Calculations on gaseous SbH2(OMe) (name: dihydrido(methoxo)antimony) with G0W0@ωB97X-D3(BJ)//ωB97X-D3(BJ) (remark: not checked against measurements) yield a binding energy of occupied level 2 (counted from the highest, with levels of like energy grouped) of 10.4 eV, a binding energy of occupied level 3 (counted from the highest, with levels of like energy grouped) of 11.2 eV, a binding energy of occupied level 4 (counted from the highest, with levels of like energy grouped) of 12.4 eV, a binding energy of occupied level 5 (counted from the highest, with levels of like energy grouped) of 15.0 eV, a binding energy of occupied level 6 (counted from the highest, with levels of like energy grouped) of 15.4 eV and a binding energy of occupied level 7 (counted from the highest, with levels of like energy grouped) of 18.6 eV.